Compound & System & Method & Remark & Result \\
\hline
unsupported (010) thin film of brookite-phase TiO₂ with 2 cation layers & indices defined for lattice constants 9.2, 5.4, 5.1 Å, nothing adsorbed & r²SCAN+rVV10 & not checked against measurements; the film left that phase as it relaxed, and what it became depends on the search & mean bond length of surface oxygen with 2 cation neighbours 1.82 Å; mean Bader charge of 2-coordinate oxygen at the surface -1.04 e; mean bond length of surface oxygen with 3 cation neighbours 1.99 Å; mean Bader charge of 3-coordinate oxygen at the surface -1.21 e \\
free-standing (010) slab of nonpolar orthorhombic (Pbcn) ZrO₂ with 8 cation layers & indices defined for lattice constants 5.0, 5.6, 5.2 Å, nothing adsorbed & r²SCAN+rVV10 & not checked against measurements; the Pbcn crystal isn't quite a minimum; the film left that phase as it relaxed, and what it became depends on the search & mean bond length of surface oxygen with 2 cation neighbours 2.03 Å; mean Bader charge of 2-coordinate oxygen at the surface -1.27 e; mean bond length of surface oxygen with 3 cation neighbours 2.11 Å; mean Bader charge of 3-coordinate oxygen at the surface -1.32 e; mean bond length of surface oxygen with 4 cation neighbours 2.25 Å; mean Bader charge of 4-coordinate oxygen at the surface -1.35 e \\